Simulation summary

compound & space group & system & theory & remark & surface energy [J/m²] \\
\hline
Ti2Al & P-62m & (10-10) surface, 13.0 Å film & r²SCAN+D3(BJ)-ATM & - & 2.10 \\
ordered Mg0.8Zn0.2Ag & P4/mmm, tetragonal & (110) face, 6.9-Å-thick slab & DFT-PBEsol & - & 0.96 \\
YCu3Ga2 & P63/mmc, hexagonal & (10-10) face, 3.5-Å-thick slab & DFT-HSE06 & doubtful: it includes the strain energy of another functional's geometry & 1.30 \\
V3Rh2Pt & P4/mmm, tetragonal & (110) face, 3.8-Å-thick slab & DFT-r2SCAN & - & 2.68 \\